| formula | case | theory | remark | s-channel spin population in the atom's projector augmented-wave sphere [electrons] |
|---|---|---|---|---|
| amorphous InGaZnO4 of low density (5.53 g/cm³) | H atom (neighbours In at 2.11 Å (which has 5 O); nearest O at 1.98 and 2.65 Å) at interstitial H (charge 0; as H on metal; nearest metals In at 2.1 Å, In at 2.7 Å, In at 2.8 Å, Zn at 3.0 Å and In at 3.4 Å) | r²SCAN | a learned potential made the glass; this form is never the stable one in HSE06 | 0.256 |